Computed values

## NiSi (Pnma), interstitial P, most stable site, P takes a site of Si and pushes that atom out, P next to 5 Ni and 2 Si, one Si atom moved from its own site to a site of Ni, host Ni displaced off the lattice sites, P taken from PH3 with release of H2
r²SCAN results
remark: not checked against measurements; the lowest interstitial has a host atom off its site, which may take a high barrier to reach; in the undisturbed crystal it would dissolve less, bind to vacancies much more strongly and perhaps move faster
E$_{sol}$ (no ZPE): 2.77 eV
dissolution energy including zero-point vibrational energy: 2.59 eV

## the reaction RuH2(PF3)4* → RuH(PF3)4* + H* on Ru(0001) precovered with 7.5 O per nm², 1.59 nm² cell
rev-vdW-DF2 results
Ru-H bond length in the transition state (breaking bond): 2.73 Å
ν$_{imag}$ of the transition state (magnitude, slab frozen): 494 cm-1
net Bader charge of the adsorbate at the transition state: -0.30 e
zero-point vibrational energy correction to the forward reaction barrier: 0.02 eV

## RuTi (Pm-3m), Sb migration by the vacancy mechanism, on Ru's site, paired with a vacancy of Ru
PBEsol on r²SCAN geometries results
remark: not checked against measurements; a structure wasn't relaxed in its final electronic state
E$_b$(solute–vacancy), with E$_b$ > 0 for attraction: 0.27 eV

## amorphous La$_2$Si$_2$O$_7$ network, reaction Si-O + HBr → Si-Br + H-O of one molecule with one Si-O bond, molecule alongside, prior to cleavage of one 1.66 Å bond chosen for its low-lying saddle point, between the attacked Si (bonded to 4 O) and the leaving O (bonded to 2 Si, angle at O 123°)
r²SCAN+rVV10 results
remark: a learned potential made the glass; other bonds change too; the molecule is no longer intact at the start
q$_{Bader}$(attacked Si): 3.20 e
leaving O Bader charge: -1.56 e
Bader charge of the bromine from the molecule: -0.63 e
Bader charge on the transferred H atom: 0.57 e

## antiferrodistortive SrTiO$_3$, Rh replacing Ti (Rh$_{\mathrm{Ti}}$), total spin moment of 3 μB in the +2 charge state and 2 μB in the +1 charge state
HISS results
remark: depends on the cell's size; may include a distortion of the host itself; from an extrapolated curve; such barriers missed their lab check, and real ones can be far lower
E$_b$,n (classical, CC diagram, q = +2 before capture): 1.96 eV

## Cl_O in amorphous Ga-Zn oxide (Ga:Zn = 5:1), O site originally coordinated by two Ga (1.81, 1.92 Å) and one Zn (2.02 Å), Fermi level at the CBM, referenced to ½Cl$_2$ and ½O$_2$
r²SCAN results
remark: a learned potential made the glass; not checked against measurements; one site in one model
defect formation energy, q = +1: 2.44 eV

## F/4H-SiC(11$\bar{2}$0) at 11.2 F per nm², starting from the bare surface, reaction 1/2 F2(g) → F(surface), simulation cell with a 1.07 nm² cross-section parallel to the surface
r²SCAN+rVV10 results
remark: this method missed its lab check on metals; a rebuilt layer, which a real surface needn't reach
mean energy change of the reaction on going from zero to this coverage: -4.61 eV
average reaction energy from 7.5 per nm² to this coverage: -4.34 eV

## amorphous ternary oxide containing indium and gallium in a mole ratio of 1 to 2, 108 O atoms, sample 4, generated by quenching, no defect introduced
r²SCAN results
remark: not checked against measurements; a learned potential made the glass
σ of the initial-state O 1s CLS over atoms: 0.37 eV
minimum initial-state O 1s binding energy shift relative to the mean: -0.96 eV
maximum initial-state O 1s binding-energy shift relative to the mean over these atoms: 0.87 eV

## free-standing (201) slab of antipolar orthorhombic (Pbca) HfO$_2$ with 8 cation layers, Miller indices referred to a 10.0 × 5.2 × 5.0 Å cell, 6 H$_2$O adsorbed per 74 Å² surface cell on each side
r²SCAN on r²SCAN+rVV10 geometries results
remark: the same calculation in r2SCAN+rVV10 missed its lab check
surface energy (mean of both faces, relative to the crystal and free H2O at 0 K): -0.13 J m-2
E$_{ads}$ per H$_2$O on the clean slab (negative if exothermic): -1.432 eV

## GaN(10$\bar{1}$0) with all top-layer Ga and N atoms singly terminated by NH$_2$ and H, respectively, etch step *Ga + *NH2 + HF(g) + HF(g) → *Ga-F + HF(g) + NH3(g) (HF turning NH2 into NH3, with a second HF as the proton's relay), computational cell spanning 0.99 nm² in the surface plane
rev-vdW-DF2//r²SCAN+rVV10 results
remark: not checked against measurements
reaction energy ΔE$_r$ (free reactants → free products): -0.89 eV
reaction energy before product desorption (relative to isolated reactants): -1.73 eV
total desorption energy of the two gaseous products: 0.83 eV

## vacancy-compensated In-doped HfO$_2$ (monoclinic, P21/c) with 6.25% In on cation sites and 1.56% vacancies on O sites, epitaxially strained to the (111) plane of the polar phase at 0% biaxial strain, in its own lowest-energy orientation, single Hf$_{30}$In$_2$O$_{63}$ SQS
HSE06 on r²SCAN+rVV10 geometries results
remark: not checked against measurements; the monoclinic phase is strongly distorted
offset of the highest occupied level from that of the polar Pca2_1 film, aligned at the anions: -0.09 eV
E$_{CBM}$ − E$_{CBM}$(polar Pca21 film), aligned at the anions: -0.06 eV

## ZrO$_2$ (polar orthorhombic, No. 29) doped with Sr and Nb on 3.12% and 6.25% of the cation sites respectively, zero stress, single Zr$_{29}$Nb$_2$SrO$_{64}$ SQS cell, homogeneous polarization switching with polar and spacer layers interchanged
HSE06 on r²SCAN+rVV10 geometries results
remark: not checked against measurements
polarization switching barrier: 31.0 meV per formula unit

## gaseous AgCl(PMe3), name: chloro(trimethylphosphine)silver
G0W0@ωB97X-D3(BJ)//ωB97X-D3(BJ) results
remark: not checked against measurements
ionization energy of occupied level 13, counted from the highest, degenerate levels grouped: 22.1 eV
ionization energy of occupied level 14, counted from the highest, degenerate levels grouped: 23.6 eV
ionization energy of occupied level 15, counted from the highest, degenerate levels grouped: 25.5 eV

## Mg_Ti at the coincidence-site interface between C54 TiSi$_2$(001) and 3C-SiC(111) terminated by Si, one solute atom per 0.59 nm², matched at 3:7 surface cells, rotated by 10.7°, SiC strained by 1.6% and 1%, with a the shortest axis and c the longest
r²SCAN results
remark: not checked against measurements; an idealized interface, with no sites tried inside the SiC
free-surface segregation energy from a substitutional site in bulk TiSi$_2$ (negative if bound), solute on the TiSi$_2$ fracture surface: -2.41 eV

## F_O in amorphous Ga-Zn oxide (Ga:Zn = 2:1), mean of the values at the individual sites
DD-PBE0 results
remark: a learned potential made the glass; not checked against measurements
energy of reaction of ½F$_2$ with the oxygen vacancy of charge 0 to give a filled site of charge +1 (Fermi level at the bottom of the conduction band, negative if energetically favourable): -3.50 eV
energy of reaction of ½F$_2$ with the oxygen vacancy of charge +2 to give a filled site of charge +1 (Fermi level at the bottom of the conduction band, negative if energetically favourable): -5.51 eV

## magnesium and germanium co-doped AlN, hexagonal BN-like polymorph with planarity enforced, 12.5% and 12.5% of cation sites respectively, fully relaxed Al$_{36}$Mg$_6$Ge$_6$N$_{48}$ supercell, one special quasi-random structure
r²SCAN results
remark: the same calculation in HSE06 missed its lab check
theoretical bandgap energy (counting any defect levels): 2.62 eV